compound  system  method  remark  result
sphalerite-type AlN with Ca and Ti occupying 8.33% and 8.33% of the cation sublattice, respectively  stress-free, one quasi-random Al40Ca4Ti4N48 cell  HSE06 on r2SCAN+rVV10 geometries  this method missed its lab check  theoretical band gap E_g (counting any defect levels) 2.78 eV
rock salt Al0.75Sc0.25N with Zr on 18.8% of the cation sites and compensating vacancies on 6.25% of the cation sites  stress-free, one quasi-random Al24Sc12Zr9N48 cell  HSE06 on r2SCAN+rVV10 geometries  this method missed its lab check  theoretical band gap E_g (counting any defect levels) 1.61 eV
(Gd,Si):ZrO2, tetragonal P42/nmc, 12.5% Gd plus 6.25% Si cation-site substitution with compensating vacancies on 3.12% of O sites  stress-free, one quasi-random Zr26Gd4Si2O62 cell  HSE06  not checked against measurements; the tetragonal cell is distorted, and is tetragonal only on average; 4f levels left out  theoretical band gap E_g (counting any defect levels) 5.31 eV
t-Hf0.5Zr0.5O2:Sc (P42/nmc) with 6.25% Sc on the cation sublattice and 1.56% charge-compensating V_O on the O sublattice  clamped to the polar phase's (111) plane at -1% biaxial strain, in its own lowest orientation, one quasi-random Hf15Zr15Sc2O63 cell  LDA  not checked against measurements  theoretical band gap E_g (counting any defect levels) 4.06 eV
HfO2:Ni (Pca2₁, 6.25% cation-site substitution, 3.12% of O sites vacant for charge balance)  stress-free, one quasi-random Hf30Ni2O62 cell, uniform polarization reversal with the polar and spacer layers swapping roles  HSE06 on r2SCAN+rVV10 geometries  another path to the same state is lower  theoretical band gap E_g (at the transition state) 4.21 eV
GaN, layered hexagonal, buckling suppressed by constraint, cation-site dopants Ca (12.5%) and Hf (12.5%)  stress-free, one quasi-random Ga36Ca6Hf6N48 cell  LDA  the same calculation in HSE06 missed its lab check  theoretical band gap E_g (counting any defect levels) 1.24 eV
rutile TiO2 with 2 Ga for Ti and 2 interstitial H in 8 formula units  lowest arrangement found, stress-free, space group P1  HSE06 on r2SCAN+rVV10 geometries  not checked against measurements  theoretical band gap E_g 4.08 eV
GaN, layered hexagonal, buckling suppressed by constraint, cation-site dopants Zn (12.5%) and Si (12.5%)  stress-free, one quasi-random Ga36Zn6Si6N48 cell  LDA  the same calculation in HSE06 missed its lab check  theoretical band gap E_g (counting any defect levels) 1.16 eV
orthorhombic antipolar HfO2 (space group No. 61, Pbca) containing zinc on 9.38% of its cation sites and charge-balancing oxygen vacancies on 4.69% of its O sites  stress-free, one quasi-random Hf29Zn3O61 cell  r2SCAN  not checked against measurements  theoretical band gap E_g (counting any defect levels) 3.96 eV
ZrO2:Ca (Pca2₁, 3.12% cation-site substitution, 1.56% of O sites vacant for charge balance)  (001) film at -3% biaxial strain, one quasi-random Zr31CaO63 cell, uniform polarization reversal with the polar and spacer layers swapping roles  HSE06 on r2SCAN+rVV10 geometries  -  theoretical band gap E_g (at the transition state) 5.20 eV
Pca2₁ ZrO2 with 6.25% Ce on the cation sites  clamped to the polar phase's (111) plane at -1% biaxial strain, in its own lowest orientation, one quasi-random Zr30Ce2O64 cell  HSE06 on r2SCAN+rVV10 geometries  not checked against measurements  theoretical band gap E_g (counting any defect levels) 4.02 eV
wurtzite GaN with Y on 16.7% of the cation sites  (0001) film at 0% biaxial strain, one quasi-random Ga40Y8N48 cell, lowest unconstrained path found for polarization reversal in 48 formula units  HSE06 on r2SCAN+rVV10 geometries  -  theoretical band gap E_g (at the transition state) 2.84 eV
rutile TiO2 with 1 Al for Ti and 1 Ta for Ti in 8 formula units  lowest arrangement found, (110) film clamped to the lattice of RuO2, space group Cm  DD-PBE0 on r2SCAN+rVV10 geometries  not checked against measurements; for one orientation of the dopants  theoretical band gap E_g 3.41 eV
rock salt AlN with Ca on 16.7% of the cation sites and Ti on 16.7% of the cation sites  stress-free, one quasi-random Al32Ca8Ti8N48 cell  LDA  the same calculation in HSE06 missed its lab check  theoretical band gap E_g (counting any defect levels) 0.98 eV
Ga-substituted wurtzite Al0.75Sc0.25N (8.33% cation-site substitution)  (0001) film at +2% biaxial strain, one quasi-random Al32Sc12Ga4N48 cell  PBEsol  the same calculation in HSE06 missed its lab check  theoretical band gap E_g (counting any defect levels) 3.03 eV
180° domain wall on the (31-40) plane in wurtzite GaN  an IDB* with a kink every 3½ cells, whose step moves those kinks, at -2% biaxial strain across the polar axis  r2SCAN+rVV10  not checked against measurements; small changes of the gap are unreliable  theoretical band gap E_g (of a single domain, on the supercell's k-mesh) 2.44 eV; theoretical band gap E_g (with the walls, on the supercell's k-mesh) 2.51 eV; valence-band edge shift with respect to the single domain -0.02 eV; change in conduction band minimum from the single-domain value 0.06 eV
polar orthorhombic (Pca21) Hf0.5Zr0.5O2 with Ca on 3.12% of the cation sites and compensating vacancies on 1.56% of the O sites  clamped to the polar phase's (001) plane at 0% biaxial strain, in its own lowest orientation, one quasi-random Zr16Hf15CaO63 cell  PBEsol  not checked against measurements  theoretical band gap E_g (counting any defect levels) 3.56 eV
CaTiO3 perovskite (1 Ga replacing Ti, 1 H interstitial, 8-f.u. cell)  lowest arrangement found, stress-free, space group P1  DD-PBE0 on r2SCAN+rVV10 geometries  not checked against measurements  theoretical band gap E_g 4.01 eV
Si-doped antipolar orthorhombic Pbca ZrO2 with 6.25% of the cation sites occupied by Si  clamped to the polar phase's (001) plane at -2% biaxial strain, in its own lowest orientation, one quasi-random Zr30Si2O64 cell  HSE06 on r2SCAN+rVV10 geometries  not checked against measurements  theoretical band gap E_g (counting any defect levels) 5.11 eV
Lu-substituted wurtzite GaN (16.7% cation-site substitution)  (0001) film at -2% biaxial strain, one quasi-random Ga40Lu8N48 cell  r2SCAN  the same calculation in HSE06 missed its lab check  theoretical band gap E_g (counting any defect levels) 2.57 eV
Lu/Nb co-doped tetragonal HfO2 (P42/nmc) with 12.5% Lu and 12.5% Nb on the cation sites  stress-free, one quasi-random Hf24Lu4Nb4O64 cell  r2SCAN+rVV10  not checked against measurements  theoretical band gap E_g (counting any defect levels) 3.51 eV
Pca2₁ Hf0.5Zr0.5O2 with 3.12% Ge on the cation sites  stress-free, one quasi-random Zr16Hf15GeO64 cell  HSE06  not checked against measurements  theoretical band gap E_g (counting any defect levels) 5.63 eV
gallium-doped Hf0.5Zr0.5O2, monoclinic P21/c polymorph, 6.25% cation-site substitution, 1.56% of O sites vacant as compensation  clamped to the polar phase's (111) plane at +2% biaxial strain, in its own lowest orientation, one quasi-random Hf15Zr15Ga2O63 cell  r2SCAN  not checked against measurements  theoretical band gap E_g (counting any defect levels) 4.26 eV
non-polar orthorhombic (Pbcn) HfO2 with Sr on 6.25% of the cation sites and compensating vacancies on 3.12% of the O sites, with the dopants filling adjacent cation planes in turn, normal to the polar phase's b axis  stress-free, Hf30Sr2O62 cell  PBEsol  not checked against measurements  theoretical band gap E_g (counting any defect levels) 3.63 eV
Sc-substituted wurtzite GaN (33.3% cation-site substitution)  (0001) film at -2% biaxial strain, one quasi-random Ga32Sc16N48 cell  HSE06 on r2SCAN+rVV10 geometries  this method missed its lab check  theoretical band gap E_g (counting any defect levels) 3.96 eV
the head-to-tail 90° domain wall on (011) in polar orthorhombic (Pca21) HfO2  a twin that exchanges b and c, by the operation (a,c,-b)  r2SCAN+rVV10  not checked against measurements  theoretical band gap E_g (of a single domain, on the supercell's k-mesh) 4.96 eV; theoretical band gap E_g (with the walls, on the supercell's k-mesh) 4.49 eV; valence-band edge shift with respect to the single domain 0.07 eV; change in conduction band minimum from the single-domain value -0.40 eV; size of the potential step across the wall 0.38 eV
m-phase HfO2 (P21/c) containing yttrium at 12.5% and tantalum at 12.5% of all cations  stress-free, one quasi-random Hf24Y4Ta4O64 cell  HSE06  not checked against measurements  theoretical band gap E_g (counting any defect levels) 5.04 eV
tetragonal (P42/nmc) Hf0.5Zr0.5O2 with La on 3.12% of the cation sites, Al on 3.12% of the cation sites and compensating vacancies on 1.56% of the O sites  stress-free, one quasi-random Hf15Zr15LaAlO63 cell  HSE06 on r2SCAN+rVV10 geometries  not checked against measurements; the tetragonal cell is distorted, and is tetragonal only on average  theoretical band gap E_g (counting any defect levels) 5.66 eV
ZrO2:Lu (Pca2₁, 6.25% cation-site substitution, 1.56% of O sites vacant for charge balance)  (001) film at +2% biaxial strain, one quasi-random Zr30Lu2O63 cell  LDA  not checked against measurements  theoretical band gap E_g (counting any defect levels) 3.29 eV
a 5-layer stack of BN in Ab Bc Ab Ca Ab stacking  sites lettered from the bottom, anions in capitals  r2SCAN+rVV10  not checked against measurements  theoretical band gap E_g 4.81 eV
polar orthorhombic (Pca21) ZrO2 with Sc on 6.25% of the cation sites and compensating vacancies on 1.56% of the O sites  (001) film at -1% biaxial strain, one quasi-random Zr30Sc2O63 cell  HSE06 on r2SCAN+rVV10 geometries  not checked against measurements  theoretical band gap E_g (counting any defect levels) 4.92 eV
zinc blende AlN doped with 37.5% Sc on the cation sites  stress-free, one quasi-random Al30Sc18N48 cell  LDA  the same calculation in HSE06 missed its lab check  theoretical band gap E_g (counting any defect levels) 2.76 eV